Simulation summary

compound  theory  Mo–F distance in the transition state, breaking bond [angstrom]  forming F-Si bond distance at the TS [angstrom]  ν_imag of the transition state (magnitude, slab frozen) [cm^-1]  net Bader charge on the adsorbate in the activated complex [e]  E_ZPE(TS) − E_ZPE(IS) [eV]
the reaction MoF5* + SiCl3* → MoF4* + SiCl3F* on Mo/Si-terminated tetragonal MoSi2(110)  rev-vdW-DF2  3.02  3.64  88  -1.97  -0.02